{"formula": "Ba4Hf3O10", "sg": "I4/mmm", "xc": "HSE", "remark": "without LO-TO splitting", "highest Γ-point phonon frequency [cm^-1]": 714}
{"formula": "VReS3Se", "sg": "P3m1", "case": "on the lattice of WReS3Se", "xc": "rVV10", "remark": "doubtful: the cells may be in different spin or electronic states, so their differences needn't come from the stated change; without LO-TO splitting", "highest Γ-point phonon frequency [cm^-1]": 411}